Simulation summary

crystal  symmetry  theory  remark  result
Ni₄BGe  P4/mmm  LDA  -  heat of formation -0.23 eV atom⁻¹
La₂SiBr₂  R-3m  rVV10  without LO-TO splitting  highest-frequency Γ mode without LO–TO splitting 273 1/cm
ScBi₂Sb  Cmc2₁  MACE-MPA-0 (machine-learned potential)  doubtful: it relaxed to a cell whose proportions differ from the given one's by over 8%  mean atomic volume 27.7 A^3/atom
Nb7Sn  I4/mmm  AM05  -  calculated band gap 0.00 eV